Calculated properties

Al(CH₃) overlayer on Rh(211), A = 1.07 nm² by r²SCAN+rVV10//rev-vdW-DF2 (remark: not checked against measurements; at best metastable in rev-vdW-DF2; a forced packing, past saturation; the slab's lower magnetic state isn't used) → integral formation energy per adsorbate at 12.2 nm⁻², Al(s)/CH₄(g)/H₂(g) references -1.04 eV
CHC overlayer on Ru(101̄1), A = 0.93 nm² by rev-vdW-DF2 (remark: a forced packing, past saturation) → adsorbate formation energy averaged over the layer, 10.8 nm⁻², with chemical potentials set by CH₄(g) and H₂(g) 2.82 eV
an adlayer of atomic O on N-terminated ε-TaN(10-11), 1.12 nm² cell by rev-vdW-DF2 (remark: not checked against measurements; the surface itself rearranges; the thin slab's top layer has slid) → integral formation energy per adsorbate at 12.5 nm⁻², referred to gaseous O₂ -3.47 eV
Al(CH₃) overlayer on Ir(111), A = 1.03 nm² by r²SCAN+rVV10//rev-vdW-DF2 (remark: not checked against measurements; a forced packing, past saturation) → integral formation energy per adsorbate at 11.6 nm⁻², Al(s)/CH₄(g)/H₂(g) references -0.92 eV